| Compound | Space group | Case | Theory | Remark | Result |
|---|---|---|---|---|---|
| CoPt2Ni | Cmmm | +1% biaxial strain in the (010) plane | PET-OMat-S (machine-learned potential) | - | energy relative to the unstrained cell 2.268 meV/atom; mean in-plane stress, positive in tension 2.661 GPa |
| IrPtNi₆Si₈ (iridium platinum nickel silicide) | #6 | +1.2% biaxial strain parallel to (001) | GFN1-xTB (tight binding) | doubtful: it relaxed to a cell whose proportions differ from the given one's by over 8% | energy relative to the unstrained cell 1.421 meV/atom; mean in-plane stress, positive in tension 1.480 GPa |
| Na6PBi | P-6m2 | +2.25% biaxial strain in the (0001) plane, other dimensions held | r²SCAN | - | energy relative to the unstrained cell 7.184 meV/atom; mean in-plane stress, positive in tension 1.276 GPa |
| willemite-II Si3N4 | I-43d | +2% biaxial strain in the (001) plane, other dimensions held | GFN1-xTB (tight binding) | - | energy relative to the unstrained cell 12.06 meV/atom; mean in-plane stress, positive in tension 8.899 GPa |
| RuCo₄Ni₂ intermetallic | #8 | +1.6% biaxial strain parallel to (010) | GGA-PBEsol | doubtful | energy relative to the unstrained cell 6.753 meV/atom |
| HfGeSi₄N₈ | #160 | -3% (101̄0) biaxial strain, out-of-plane dimension fixed | PET-OMAD-S (machine-learned potential) | - | energy relative to the unstrained cell 36.66 meV/atom; mean in-plane stress, positive in tension -22.35 GPa |
| HfZrSn₂Se₈ (hafnium zirconium tin selenide) | - | 2D slab, -1.2% uniaxial strain along the shortest lattice vector | GGA-PBEsol | doubtful | energy relative to the unstrained cell 1.323 meV/atom |
| Sn₂SSe₃ | #10 | +3.6% biaxial strain parallel to (001) | PBE+D3(BJ) | - | energy relative to the unstrained cell 21.07 meV/atom; mean in-plane stress, positive in tension 3.558 GPa |
| rubidium graphite | #191 | -1% [0001] uniaxial strain | SevenNet-l3i5 (machine-learned potential) | - | energy relative to the unstrained cell 0.141 meV/atom; uniaxial stress, positive in tension -0.325 GPa |
| CdHgZn₂S₄ (cadmium mercury zinc sulfide) | #156 | -1% biaxial strain parallel to (0001) | GGA-PBE | - | energy relative to the unstrained cell 1.627 meV/atom; mean in-plane stress, positive in tension -1.028 GPa |
| InGaAl2P4 | R3m | +0.75% uniaxial strain along [0001] | GFN1-xTB (tight binding) | - | energy relative to the unstrained cell 0.457 meV/atom; uniaxial stress, positive in tension 0.860 GPa |
| 4H-Ge | P63/mmc | +1.12% shear strain between [1-100] and [0001] | GGA-PBEsol | - | energy relative to the unstrained cell 0.320 meV/atom; shear stress 0.408 GPa |